Calculated properties

With r2SCAN+rVV10, we obtain for orthorhombic ScTeY2 (Amm2, #38) (remark: metallic, and in good metals electrons carry most of the heat) a Pugh ratio (K/G) of 1.69, a compressional wave velocity of 4.50 km s⁻¹, a sound velocity v_T (shear mode) of 2.59 km s⁻¹, a Debye sound velocity v_D of 2.87 km s⁻¹, a θ_D of 284 K and a κ_ph,min of 0.59 W/(m·K).
Calculations on Zr3Zn2Al (P4/mmm) with r2SCAN (remark: metallic, and in good metals electrons carry most of the heat) yield a Pugh ratio (K/G) of 2.86, a compressional wave velocity of 4.98 km s⁻¹, a sound velocity v_T (shear mode) of 2.43 km s⁻¹, a Debye sound velocity v_D of 2.73 km s⁻¹, a θ_D of 307 K and a κ_ph,min of 0.78 W/(m·K).
Calculations on monoclinic AgAl4InSe8 (C2, #5) with r2SCAN+rVV10 yield a Pugh ratio (K/G) of 1.98, a compressional wave velocity of 3.90 km s⁻¹, a sound velocity v_T (shear mode) of 2.14 km s⁻¹, a Debye sound velocity v_D of 2.39 km s⁻¹, a θ_D of 242 K and a κ_ph,min of 0.53 W/(m·K).
Calculations on gamma-F6Na2U with r2SCAN+U yield a Pugh ratio (K/G) of 2.09, a compressional wave velocity of 3.99 km s⁻¹, a sound velocity v_T (shear mode) of 2.16 km s⁻¹, a Debye sound velocity v_D of 2.41 km s⁻¹, a θ_D of 298 K and a κ_ph,min of 0.80 W/(m·K).
Calculations on monoclinic Ag2Mn3O12V3 (C2/c, #15) with r2SCAN+U yield a Pugh ratio (K/G) of 3.69, a compressional wave velocity of 5.41 km s⁻¹, a sound velocity v_T (shear mode) of 2.41 km s⁻¹, a Debye sound velocity v_D of 2.72 km s⁻¹, a θ_D of 350 K and a κ_ph,min of 1.1 W/(m·K).
Calculations on tetragonal BiMgRu (P4/nmm, #129) with r2SCAN (remark: metallic, and in good metals electrons carry most of the heat) yield a Pugh ratio (K/G) of 2.13, a compressional wave velocity of 3.79 km s⁻¹, a sound velocity v_T (shear mode) of 2.04 km s⁻¹, a Debye sound velocity v_D of 2.27 km s⁻¹, a θ_D of 246 K and a κ_ph,min of 0.58 W/(m·K).
Calculations on orthorhombic ErGePd2 (Pnma, #62) with r2SCAN (remark: metallic, and in good metals electrons carry most of the heat) yield a Pugh ratio (K/G) of 2.75, a compressional wave velocity of 4.32 km s⁻¹, a sound velocity v_T (shear mode) of 2.14 km s⁻¹, a Debye sound velocity v_D of 2.40 km s⁻¹, a θ_D of 273 K and a κ_ph,min of 0.70 W/(m·K).
With r2SCAN, we obtain for Ag6CrSiO8 (I41/amd) a Pugh ratio (K/G) of 3.41, a compressional wave velocity of 4.20 km s⁻¹, a sound velocity v_T (shear mode) of 1.93 km s⁻¹, a Debye sound velocity v_D of 2.17 km s⁻¹, a θ_D of 270 K and a κ_ph,min of 0.78 W/(m·K).
With r2SCAN, we obtain for tetragonal AsCuNi (P4/nmm, #129) (remark: metallic, and in good metals electrons carry most of the heat) a Pugh ratio (K/G) of 4.22, a compressional wave velocity of 4.68 km s⁻¹, a sound velocity v_T (shear mode) of 1.98 km s⁻¹, a Debye sound velocity v_D of 2.24 km s⁻¹, a θ_D of 282 K and a κ_ph,min of 0.86 W/(m·K).
Calculations on tetragonal As4SbSc5 (I4/m, #87) with r2SCAN (remark: metallic, and in good metals electrons carry most of the heat) yield a Pugh ratio (K/G) of 1.57, a compressional wave velocity of 5.65 km s⁻¹, a sound velocity v_T (shear mode) of 3.32 km s⁻¹, a Debye sound velocity v_D of 3.68 km s⁻¹, a θ_D of 394 K and a κ_ph,min of 0.88 W/(m·K).
With r2SCAN, we obtain for tetragonal Ni12Sn3V (P4/mmm, #123) (remark: metallic, and in good metals electrons carry most of the heat) a Pugh ratio (K/G) of 2.13, a compressional wave velocity of 5.81 km s⁻¹, a sound velocity v_T (shear mode) of 3.12 km s⁻¹, a Debye sound velocity v_D of 3.48 km s⁻¹, a θ_D of 452 K and a κ_ph,min of 1.3 W/(m·K).
Calculations on orthorhombic BaO6Ti4 (Pmm2, #25) with r2SCAN+U yield a Pugh ratio (K/G) of 1.77, a compressional wave velocity of 7.62 km s⁻¹, a sound velocity v_T (shear mode) of 4.33 km s⁻¹, a Debye sound velocity v_D of 4.81 km s⁻¹, a θ_D of 622 K and a κ_ph,min of 1.7 W/(m·K).
Calculations on orthorhombic BaCa2Zn4 (Immm, #71) with r2SCAN (remark: metallic, and in good metals electrons carry most of the heat) yield a Pugh ratio (K/G) of 2.51, a compressional wave velocity of 3.40 km s⁻¹, a sound velocity v_T (shear mode) of 1.73 km s⁻¹, a Debye sound velocity v_D of 1.94 km s⁻¹, a θ_D of 192 K and a κ_ph,min of 0.42 W/(m·K).
Calculations on InSn2Bi (I4/mmm) with r2SCAN+rVV10 (remark: metallic, and in good metals electrons carry most of the heat) yield a Pugh ratio (K/G) of 4.57, a compressional wave velocity of 2.91 km s⁻¹, a sound velocity v_T (shear mode) of 1.20 km s⁻¹, a Debye sound velocity v_D of 1.36 km s⁻¹, a θ_D of 131 K and a κ_ph,min of 0.31 W/(m·K).
Calculations on Cu2MgCr4S8 (R-3m) with r2SCAN yield a Pugh ratio (K/G) of 1.78, a compressional wave velocity of 6.47 km s⁻¹, a sound velocity v_T (shear mode) of 3.67 km s⁻¹, a Debye sound velocity v_D of 4.08 km s⁻¹, a θ_D of 474 K and a κ_ph,min of 1.2 W/(m·K).
With r2SCAN, we obtain for Ba2AuGa7 (P4mm) (remark: metallic, and in good metals electrons carry most of the heat) a Pugh ratio (K/G) of 1.84, a compressional wave velocity of 3.75 km s⁻¹, a sound velocity v_T (shear mode) of 2.11 km s⁻¹, a Debye sound velocity v_D of 2.34 km s⁻¹, a θ_D of 247 K and a κ_ph,min of 0.56 W/(m·K).
With r2SCAN, we obtain for orthorhombic Ni3PdZr4 (Pmm2, #25) (remark: metallic, and in good metals electrons carry most of the heat) a Pugh ratio (K/G) of 3.89, a compressional wave velocity of 5.03 km s⁻¹, a sound velocity v_T (shear mode) of 2.20 km s⁻¹, a Debye sound velocity v_D of 2.49 km s⁻¹, a θ_D of 287 K and a κ_ph,min of 0.79 W/(m·K).
With r2SCAN, we obtain for orthorhombic Ir4Sc4Y3 (Immm, #71) (remark: metallic, and in good metals electrons carry most of the heat) a Pugh ratio (K/G) of 3.35, a compressional wave velocity of 4.22 km s⁻¹, a sound velocity v_T (shear mode) of 1.95 km s⁻¹, a Debye sound velocity v_D of 2.20 km s⁻¹, a θ_D of 236 K and a κ_ph,min of 0.59 W/(m·K).
With r2SCAN, we obtain for rhombohedral Cr3Si2V3 (R32, #155) (remark: metallic, and in good metals electrons carry most of the heat) a Pugh ratio (K/G) of 1.58, a compressional wave velocity of 8.33 km s⁻¹, a sound velocity v_T (shear mode) of 4.88 km s⁻¹, a Debye sound velocity v_D of 5.41 km s⁻¹, a θ_D of 705 K and a κ_ph,min of 1.9 W/(m·K).
Calculations on tetragonal AgAl7Sr2 (P-4m2, #115) with r2SCAN (remark: metallic, and in good metals electrons carry most of the heat) yield a Pugh ratio (K/G) of 1.65, a compressional wave velocity of 5.53 km s⁻¹, a sound velocity v_T (shear mode) of 3.21 km s⁻¹, a Debye sound velocity v_D of 3.56 km s⁻¹, a θ_D of 378 K and a κ_ph,min of 0.85 W/(m·K).
Calculations on Sr2Cu2O5 (Ima2) with r2SCAN (remark: metallic, and in good metals electrons carry most of the heat) yield a Pugh ratio (K/G) of 2.89, a compressional wave velocity of 5.36 km s⁻¹, a sound velocity v_T (shear mode) of 2.61 km s⁻¹, a Debye sound velocity v_D of 2.93 km s⁻¹, a θ_D of 371 K and a κ_ph,min of 1.1 W/(m·K).
Calculations on monoclinic LaRuY3 (Cm, #8) with r2SCAN (remark: metallic, and in good metals electrons carry most of the heat) yield a Pugh ratio (K/G) of 2.57, a compressional wave velocity of 3.28 km s⁻¹, a sound velocity v_T (shear mode) of 1.66 km s⁻¹, a Debye sound velocity v_D of 1.86 km s⁻¹, a θ_D of 180 K and a κ_ph,min of 0.39 W/(m·K).
Calculations on monoclinic Fe2Zr5 (C2/c, #15) with r2SCAN (remark: metallic, and in good metals electrons carry most of the heat) yield a Pugh ratio (K/G) of 3.06, a compressional wave velocity of 4.47 km s⁻¹, a sound velocity v_T (shear mode) of 2.13 km s⁻¹, a Debye sound velocity v_D of 2.40 km s⁻¹, a θ_D of 264 K and a κ_ph,min of 0.66 W/(m·K).
Calculations on orthorhombic Ga3Pt2Zn (Pmc2_1, #26) with r2SCAN (remark: metallic, and in good metals electrons carry most of the heat) yield a Pugh ratio (K/G) of 2.80, a compressional wave velocity of 4.14 km s⁻¹, a sound velocity v_T (shear mode) of 2.03 km s⁻¹, a Debye sound velocity v_D of 2.28 km s⁻¹, a θ_D of 273 K and a κ_ph,min of 0.74 W/(m·K).
Calculations on tetragonal AlAsZr4 (P4/mcc, #124) with r2SCAN (remark: metallic, and in good metals electrons carry most of the heat) yield a Pugh ratio (K/G) of 1.53, a compressional wave velocity of 5.88 km s⁻¹, a sound velocity v_T (shear mode) of 3.47 km s⁻¹, a Debye sound velocity v_D of 3.85 km s⁻¹, a θ_D of 420 K and a κ_ph,min of 0.96 W/(m·K).
With r2SCAN, we obtain for La6NiGa2 (P-62m) (remark: metallic, and in good metals electrons carry most of the heat) a Pugh ratio (K/G) of 3.01, a compressional wave velocity of 3.00 km s⁻¹, a sound velocity v_T (shear mode) of 1.44 km s⁻¹, a Debye sound velocity v_D of 1.62 km s⁻¹, a θ_D of 157 K and a κ_ph,min of 0.35 W/(m·K).
With r2SCAN, we obtain for tetragonal In2LaSc (P4/mmm, #123) (remark: metallic, and in good metals electrons carry most of the heat) a Pugh ratio (K/G) of 2.41, a compressional wave velocity of 3.74 km s⁻¹, a sound velocity v_T (shear mode) of 1.93 km s⁻¹, a Debye sound velocity v_D of 2.16 km s⁻¹, a θ_D of 216 K and a κ_ph,min of 0.48 W/(m·K).
With r2SCAN, we obtain for Cu2HgSnSe3S (Cm) a Pugh ratio (K/G) of 2.81, a compressional wave velocity of 3.84 km s⁻¹, a sound velocity v_T (shear mode) of 1.89 km s⁻¹, a Debye sound velocity v_D of 2.12 km s⁻¹, a θ_D of 219 K and a κ_ph,min of 0.51 W/(m·K).
Calculations on tetragonal NiPtTaTi (P4mm, #99) with r2SCAN (remark: metallic, and in good metals electrons carry most of the heat) yield a Pugh ratio (K/G) of 2.54, a compressional wave velocity of 4.83 km s⁻¹, a sound velocity v_T (shear mode) of 2.46 km s⁻¹, a Debye sound velocity v_D of 2.75 km s⁻¹, a θ_D of 332 K and a κ_ph,min of 0.89 W/(m·K).
Calculations on rhombohedral CsLuS2 (R-3m, #166) with r2SCAN+rVV10 yield a Pugh ratio (K/G) of 1.59, a compressional wave velocity of 4.03 km s⁻¹, a sound velocity v_T (shear mode) of 2.36 km s⁻¹, a Debye sound velocity v_D of 2.61 km s⁻¹, a θ_D of 258 K and a κ_ph,min of 0.54 W/(m·K).
Calculations on monoclinic C4H5N9Zn (P2_1/c, #14) with r2SCAN+rVV10 yield a Pugh ratio (K/G) of 2.31, a compressional wave velocity of 3.52 km s⁻¹, a sound velocity v_T (shear mode) of 1.84 km s⁻¹, a Debye sound velocity v_D of 2.06 km s⁻¹, a θ_D of 278 K and a κ_ph,min of 0.82 W/(m·K).
Calculations on hexagonal AgS7SiSm3 (P6_3, #173) with r2SCAN yield a Pugh ratio (K/G) of 1.96, a compressional wave velocity of 4.86 km s⁻¹, a sound velocity v_T (shear mode) of 2.68 km s⁻¹, a Debye sound velocity v_D of 2.98 km s⁻¹, a θ_D of 319 K and a κ_ph,min of 0.74 W/(m·K).